Simulation summary

## PbTh(AsO4)2 (space group C2/m)
r²SCAN results
energy separation between the two highest valence bands: 0.11 eV

## Ba2GdPaO6 (space group C2/m)
r2SCAN shifted to the HSE06 gap results
refractive index along the b axis at 589 nm: 1.96
refractive index at 589 nm normal to the bc plane: 1.97
RI at 589 nm (along c): 1.99

## CuCdPtO4 (space group Imma)
r2SCAN+U results
average volume per atom: 12.2 Å3/atom

## Sr2ZnIrO6 (space group P-1)
r²SCAN results
average spin moment per Ir atom including induced moments: 2.84 μ_B

## Zr2Ti2Zn (space group C2/c)
r²SCAN results
main component Vzz of the EFG tensor at Zr: 3.72 ×10²¹ V/m²
ηQ(Zr): 0.53
size of the Zr NMR quadrupolar coupling CQ: 15.8 MHz
highest ν_NQR(Zr): 4.53 MHz
main component Vzz of the EFG tensor at Ti: 1.92 ×10²¹ V/m²
ηQ(Ti): 0.25

## CdSe (space group P42/mnm)
r2SCAN+rVV10 shifted to the HSE06 gap results
ordinary index no at 589 nm (E ⊥ c): 2.62
RI at 589 nm (along c): 2.69
measured: CdSe (P63mc): refractive index 2.4858 (at 2120 nm, along c); CdSe (wurtzite, P63mc): refractive index 2.43 (at 10600 nm, in the basal plane)

## Ag3Au2Ge (space group Imma)
r²SCAN results
CIE 1976 lightness: 84
CIELAB red-green coordinate a*: 0.00
CIE b*: 3
metric chroma C*ab: 3

## Ta5Nb2Fe (space group Pbam)
r²SCAN results
nearest-neighbour Ta–Fe distance: 2.71 Å
nearest-neighbour Ta–Nb distance: 2.80 Å